Q: What does DFT-HSE06 give for a thin (110)-oriented layer of CaLaPdAu (about 10 Å thick, with Ag for the outermost Au)?
A: The workfunction is 2.69 eV.

Q: What does DFT-HSE06 give for a (001)-oriented surface of LaRhSn2 [Cmcm, #63] (9.2 Å film)?
A: The workfunction is 4.12 eV.

Task: estimate the DFT-HSE06 result for a (001)-oriented surface of Sc2SbSe [Pnma, #62] (13.4 Å film).
Answer: workfunction 2.49 eV

Task: estimate the mBEEF result for a thin (010)-oriented layer of MgNi5 (about 11 Å thick, with Au for the outermost Ni) (remark: doubtful).
Answer: workfunction 5.32 eV